Crystal & Space group & Functional & Mean atomic volume [A^3/atom] \\
\hline
TiTaN & P4/nmm & r2SCAN meta-GGA & 12.7 \\